DFT results

PdZrSi (Pnma), neutral silicon vacancy (V_Si), 24-atom cell, from the pure elements by DFT (LDA) (remark: doubtful: it includes the strain energy of another functional's geometry) => formation energy E_f 3.92 eV
Y5LaAs6 (C2/m), neutral lanthanum-on-yttrium antisite (La_Y) (site 3 of 3), 36-atom cell by HISS => N(E) within ~0.4 eV of EF 0.041 states/eV per atom
ordered Hf0.5Zr2.5Ru2 (P4/mmm) by PET-OMAD-S (machine-learned potential) => K0 149 GPa
BiCuSrS3 (Cmcm), neutral copper-on-strontium antisite (Cu_Sr), 36-atom cell by r²SCAN+rVV10 => net μ_spin per cell 1 μ_B, maximum spin magnetic moment on a single atom 0.313 μ_B
In2CdSiAs4 (I-42m) by PET-OMat-S (machine-learned potential) => elastic constant C44 37.11 GPa, Hill-averaged Poisson ratio 0.278, polycrystalline longitudinal sound velocity 4.211 km s⁻¹, shear sound speed (polycrystalline) 2.335 km s⁻¹, Debye characteristic temperature from elastic data 257.4 K
CaF2 (Fm-3m), Cu substituting for Ca, 1 in 8 by DFT-PBEsol => net μ_spin per cell 1 μ_B, maximum spin magnetic moment on a single atom 0.725 μ_B
YAuBi2 (P4/mmm), neutral Y vacancy, 32-atom cell by DFT (r2SCAN) => N(E) within ~0.4 eV of EF 0.472 states/eV per atom
PtTi (P4/mmm), (110) slab, 5.9 Å film by r²SCAN+SOC => electron work function 4.37 eV
CoMoTi2 (P4/mmm) by PBEsol+DMFT => largest paramagnetic-state d-shell local moment at long times 0.195 μ_B, instantaneous d-shell moment (maximum over sites) 1.735 μ_B
MnHf6As2 (P31m), neutral hafnium vacancy (V_Hf) (14-fold site), 27-atom cell, from the pure elements by MACE-MPA-0 (machine-learned potential) => formation energy E_f 2.26 eV
Ti4Si2CN (P-3m1), substitutional germanium on the silicon site (Ge_Si), 1 in 8 by hybrid DFT (HSE06) (remark: doubtful: it includes the strain energy of another functional's geometry) => substitution energy 0.04 eV
WTa3HfC5 (I4mm), (110) slab, 4.5 Å film by PET-OMat-S (machine-learned potential) => surface formation energy 1.30 J/m^2
Au3Cu3Ga (P63/m) by PET-OMat-S (machine-learned potential) (remark: without LO-TO splitting) => highest-frequency Γ mode without LO–TO splitting 179 1/cm
BiNiTe (P3m1), substitutional indium on the bismuth site (In_Bi), 1 in 9 by hybrid DFT (HSE06) => N(E) within ~0.4 eV of EF 0.341 states/eV per atom
Sr2SiO4 (Fddd) by r²SCAN+D4 => computed direct gap Eg,dir 4.882 eV
Eu2H3Cl (P-3m1), neutral hydrogen vacancy (V_H) (12-fold site), 24-atom cell by DFT (r2SCAN) => net μ_spin per cell 56.94 μ_B, maximum spin magnetic moment on a single atom 6.778 μ_B
CdRb2Cl2Br2 (I4/mmm) by PET-OMAD-S (machine-learned potential) => volume 32.6 A^3/atom
Ti2ZrTe6 (P-31m), sheet, 1 layer by r²SCAN+rVV10 => formation energy from the elements -0.81 eV per atom
Ni5PdFe4 (Pmmm), (110) slab, 4.1 Å film by DFT (LDA) => magnetization M 1.55 μ_B/atom
Nb2HfSnS8 (P2/m), neutral sulfur vacancy (V_S) (next to 1 Hf and 2 Nb), 24-atom cell, from the pure elements by HSE06+D3(BJ) (remark: doubtful: it includes the strain energy of another functional's geometry) => formation energy E_f 2.75 eV
V2Ti (Fd-3m), neutral titanium vacancy (Vac_Ti), 24-atom cell, Ti-rich by WC (remark: doubtful: it includes the strain energy of another functional's geometry) => formation energy E_f 3.19 eV
Mg2CdZnSe4 (P3m1), (11-20) surface, 4.2 Å film by DFT-PBEsol => VBM depth below vacuum 6.17 eV
Co3RuMn4 (Pmmm) by DFT-PBEsol => a-axis length 2.842 angstrom, lattice parameter b 4.042 angstrom, c 8.060 angstrom
CuHfSc (P4/nmm) by N12 => formation energy from the elements -0.09 eV per atom